DFT results

Cr₃Sr₂As₂O₂ in I4/mmm | HSE06 | calculated band gap 0.00 eV
ytterbium silver sulfide (YbAgS₂) in I4₁/amd, (211)-oriented surface | r2SCAN+rVV10 | surface energy 0.91 J/m²
sodium platinum sulfide (NaPt₄S₈) in R3̄m | r2SCAN | volume 22.7 Å³ per atom
titanium indium oxide (Ti₆In₂O) in C2/m | r2SCAN | bulk modulus 118 GPa
niobium nitride (Nb₂N₃) in Pnma, (100)-oriented surface | r2SCAN | surface energy 1.54 J/m²
Cs-Hg compound CsHg₂ in Imma | r2SCAN+rVV10 | volume 35.9 Å³ per atom
ErCuSb2 in P4/nmm, (102) surface | r2SCAN (remark: on (102), nearest to Er and Sb) | barrier to splitting gaseous H2 in r2SCAN 0.47 eV | barrier to splitting adsorbed H2 in r2SCAN 0.66 eV | transition-state energy for splitting H2 in r2SCAN 0.47 eV | energy of H2's fragments side by side in r2SCAN 0.17 eV
ZrGe₂O₆ in Pbcn | r2SCAN | volume 9.9 Å³ per atom